Calculated properties

| compound | system | method | result |
|---|---|---|---|
| Sb2Te3 | sheet | r²SCAN+SOC | calculated electronic band gap 0.5 eV |
| WS₂ | two-dimensional crystal, -2% equibiaxial in-plane strain | SevenNet-0+D3(BJ) (machine-learned potential) | lowest zone-center optical phonon frequency (negative if imaginary) 214.5 cm^-1 |